With BEEF-vdW on rescaled rev-vdW-DF2 geometries, we obtain for outward diffusion of O at the N-terminated ε-TaN(10-11) surface (1.2 O atoms/nm², from its most stable site 2.15 to 4.3 Å deep to that up to 2.15 Å deep) (remark: not checked against measurements; the saddle leads to a state with a displaced host atom; not the effective barrier, as the route passes a lower minimum that would trap the atom) an energy of the saddle point relative to the starting site (without zero-point energy) of 1.15 eV.
Calculations on inward diffusion of F at the Mo(100) surface (the most weakly bound atom of an adsorbed layer of 10.1 F atoms/nm² (8 per cell), with the others left on the surface, from its most stable site up to 2.15 Å deep to that 2.15 to 4.3 Å deep) with RPBE on rescaled rev-vdW-DF2 geometries (remark: not checked against measurements; not the effective barrier, as the route passes a lower minimum that would trap the atom) yield an energy of the saddle point relative to the starting site (without zero-point energy) of 1.30 eV.
With RPBE on rescaled rev-vdW-DF2 geometries, we obtain for near-surface O out-diffusion in Ru(10-10) (7 O adatoms per cell (10.1 nm⁻²), the most weakly bound one resurfacing from its preferred site at most 2.15 Å deep to its preferred surface site while the rest remain adsorbed) (remark: not checked against measurements; a lower route may have been missed; the saddle leads to a state with another adatom moved; not the effective barrier, as the route passes a lower minimum that would trap the atom) an energy of the saddle point relative to the starting site (without zero-point energy) of 0.31 eV.
With BEEF-vdW on rescaled rev-vdW-DF2 geometries, we obtain for inward diffusion of B at the Si-terminated tetragonal WSi2(112) surface (1.2 B atoms/nm², from its most stable site on the surface to that up to 2.15 Å deep) (remark: not checked against measurements; metastable, as a structure with a displaced host atom lies lower; not the effective barrier, as the route passes a lower minimum that would trap the atom) an energy of the saddle point relative to the starting site (without zero-point energy) of 0.18 eV.
With rev-vdW-DF2, we obtain for inward O diffusion at Pd(111) (oxygen at 1.7 atoms per nm², moving from its lowest energy minimum at depths up to 2.15 Å to its lowest at depths of 2.15 to 4.3 Å) (remark: not checked against measurements; not the effective barrier, as the route passes a lower minimum that would trap the atom) an energy of the saddle point relative to the starting site (without zero-point energy) of 1.11 eV.
With r2SCAN+rVV10 on rescaled rev-vdW-DF2 geometries, we obtain for outward hopping of C at the Al termination of NiAl(100) (1.5 C/nm², most stable site at 2.15–4.3 Å depth → most stable site at depth ≤ 2.15 Å) (remark: not checked against measurements; not the effective barrier, as the route passes a lower minimum that would trap the atom) an energy of the saddle point relative to the starting site (without zero-point energy) of 0.07 eV.
With RPBE on rescaled rev-vdW-DF2 geometries, we obtain for diffusion of subsurface P toward the Si-terminated tetragonal MoSi2(112) surface (1.2 P/nm², most stable site at 2.15–4.3 Å depth → most stable site at depth ≤ 2.15 Å) (remark: not checked against measurements; metastable, as a structure with a displaced host atom lies over 1 eV lower; the saddle leads to a state with a displaced host atom; not the effective barrier, as the route passes a lower minimum that would trap the atom) an energy of the saddle point relative to the starting site (without zero-point energy) of 0.13 eV.
Calculations on near-surface O out-diffusion in Rh(100) (10.4 at./nm² of adsorbed O (6 per simulation cell), weakest-bound atom migrating from the deeper (2.15–4.3 Å) to the shallower (≤ 2.15 Å) subsurface region, most stable site in each, others as surface spectators) with RPBE on rescaled rev-vdW-DF2 geometries (remark: not checked against measurements; the layer reconstructs the surface, and other reconstructions may be lower; not the effective barrier, as the route passes a lower minimum that would trap the atom) yield an energy of the saddle point relative to the starting site (without zero-point energy) of 1.09 eV.
Calculations on outward migration of S at the Si-terminated (111) face of C54-phase TiSi2 (axes a < b < c, 1.5 S atoms/nm², from its most stable site 2.15 to 4.3 Å deep to that up to 2.15 Å deep) with RPBE on rescaled rev-vdW-DF2 geometries (remark: not checked against measurements; the clean surface is partly reconstructed; metastable, as a structure with a displaced host atom lies over 1 eV lower; the saddle leads to a state with a displaced host atom; not the effective barrier, as the route passes a lower minimum that would trap the atom) yield an energy of the saddle point relative to the starting site (without zero-point energy) of 0.08 eV.
Calculations on near-surface P out-diffusion in Ir(111) (1.7 P/nm², subsurface (2.15–4.3 Å) → surface, most stable sites) with r2SCAN+rVV10 on rescaled rev-vdW-DF2 geometries (remark: not checked against measurements; a host atom moved far off its site; a lower minimum on the inner side makes the barrier from there higher; the saddle leads to a state with a displaced host atom; not the effective barrier, as the route passes a lower minimum that would trap the atom) yield an energy of the saddle point relative to the starting site (without zero-point energy) of 0.48 eV.
With RPBE on rescaled rev-vdW-DF2 geometries, we obtain for Cl diffusion into the Si-terminated NbSi2(10-12) surface (chlorine at 1.0 atoms per nm², moving from its lowest energy minimum at depths up to 2.15 Å to its lowest at depths of 2.15 to 4.3 Å) (remark: not checked against measurements; a host atom moved far off its site; metastable, as a structure with a displaced host atom lies over 1 eV lower; the saddle leads to a state with a displaced host atom; not the effective barrier, as the route passes a lower minimum that would trap the atom) an energy of the saddle point relative to the starting site (without zero-point energy) of 1.29 eV.
Calculations on H diffusion into the Si-terminated TaSi2(10-12) surface (initial state: most stable subsurface site down to 2.15 Å, final state: most stable site 2.15–4.3 Å deep, moving atom: the most weakly adsorbed of 10 H per cell (9.8 nm⁻²), others remain adsorbed) with BEEF-vdW on rescaled rev-vdW-DF2 geometries (remark: not checked against measurements; metastable, as a structure with another adatom moved lies lower; the saddle leads to a state with another adatom moved; not the effective barrier, as the route passes a lower minimum that would trap the atom) yield an energy of the saddle point relative to the starting site (without zero-point energy) of 0.47 eV.
Calculations on outward hopping of P at the Si termination of ZrSi2(021) (b > a > c, P at 1.6 atoms nm⁻², initial state the most stable site ≤ 2.58 Å deep, final state the most stable surface site) with RPBE on rescaled rev-vdW-DF2 geometries (remark: not checked against measurements; a whole plane shifted sideways, so it may depend on the slab's size; metastable, as a structure with a displaced host atom lies over 1 eV lower; the saddle leads to a state with a displaced host atom; not the effective barrier, as the route passes a lower minimum that would trap the atom) yield an energy of the saddle point relative to the starting site (without zero-point energy) of 0.40 eV.
Calculations on outward hopping of O at the Al termination of RuAl(100) (5.6 at./nm² of adsorbed O (4 per simulation cell), weakest-bound atom migrating from the deeper (2.15–4.3 Å) to the shallower (≤ 2.15 Å) subsurface region, most stable site in each, others as surface spectators) with BEEF-vdW on rescaled rev-vdW-DF2 geometries (remark: not checked against measurements; the saddle leads to a state with another adatom moved; not the effective barrier, as the route passes a lower minimum that would trap the atom) yield an energy of the saddle point relative to the starting site (without zero-point energy) of 1.37 eV.
With rev-vdW-DF2, we obtain for inward diffusion of F at the Al-terminated θ-CuAl2(001) surface (the most weakly bound atom of an adsorbed layer of 5.5 F atoms/nm² (4 per cell), with the others left on the surface, from its most stable site up to 2.15 Å deep to that 2.15 to 5 Å deep) (remark: not checked against measurements; not the effective barrier, as the route passes a lower minimum that would trap the atom) an energy of the saddle point relative to the starting site (without zero-point energy) of 1.41 eV.
Calculations on near-surface Si out-diffusion in Cu(100) (1.7 Si/nm², subsurface (2.15–4.3 Å) → surface, most stable sites) with BEEF-vdW on rescaled rev-vdW-DF2 geometries (remark: not checked against measurements; metastable, as a structure with a displaced host atom lies over 1 eV lower; a whole plane shifted sideways, so it may depend on the slab's size; the saddle leads to a state with a displaced host atom; not the effective barrier, as the route passes a lower minimum that would trap the atom) yield an energy of the saddle point relative to the starting site (without zero-point energy) of 0.05 eV.
Calculations on inward diffusion of H at the Ni-terminated δ-Ni2Si(100) surface (axes b < a < c, the most weakly bound atom of an adsorbed layer of 9.6 H atoms/nm² (5 per cell), with the others left on the surface, from its most stable site up to 2.15 Å deep to that 2.15 to 4.3 Å deep) with BEEF-vdW on rescaled rev-vdW-DF2 geometries (remark: not checked against measurements; not the effective barrier, as the route passes a lower minimum that would trap the atom) yield an energy of the saddle point relative to the starting site (without zero-point energy) of 0.62 eV.
With r2SCAN+rVV10 on rescaled rev-vdW-DF2 geometries, we obtain for outward migration of phosphorus at the Si/Ti-terminated (210) surface of TiSi (axes b < c < a, 1.0 P atoms/nm², from its most stable site up to 2.15 Å deep to that on the surface) (remark: not checked against measurements; metastable, as a structure with a displaced host atom lies over 1 eV lower; a lower route may have been missed; the saddle leads to a state with a displaced host atom; not the effective barrier, as the route passes a lower minimum that would trap the atom) an energy of the saddle point relative to the starting site (without zero-point energy) of 0.21 eV.
With RPBE on rescaled rev-vdW-DF2 geometries, we obtain for S in-diffusion at the Si-terminated (011) surface of MnP-type RhSi (axis order b < a < c, 1.3 nm⁻² of S, most stable site (depth ≤ 2.15 Å) to most stable site (depth 2.15–4.3 Å)) (remark: not checked against measurements; metastable, as a structure with a displaced host atom lies over 1 eV lower; a whole plane shifted sideways, so it may depend on the slab's size; a lower route may have been missed; the saddle leads to a state with a displaced host atom; not the effective barrier, as the route passes a lower minimum that would trap the atom) an energy of the saddle point relative to the starting site (without zero-point energy) of 1.65 eV.
With RPBE on rescaled rev-vdW-DF2 geometries, we obtain for N diffusion into the Si-terminated PtSi(011) surface (axes b < a < c, 1.3 N atoms/nm², from its most stable site on the surface to that up to 2.37 Å deep) (remark: not checked against measurements; metastable, as a structure with a displaced host atom lies lower; the saddle leads to a state with a displaced host atom; not the effective barrier, as the route passes a lower minimum that would trap the atom) an energy of the saddle point relative to the starting site (without zero-point energy) of 1.18 eV.
With rev-vdW-DF2, we obtain for S migration toward the surface in a ferromagnetic Co(0001) slab (2.1 S/nm², subsurface (2.15–4.3 Å) → surface, most stable sites) (remark: not checked against measurements; metastable, as a structure with a displaced host atom lies lower; the saddle leads to a state with a displaced host atom; not the effective barrier, as the route passes a lower minimum that would trap the atom) an energy of the saddle point relative to the starting site (without zero-point energy) of 0.29 eV.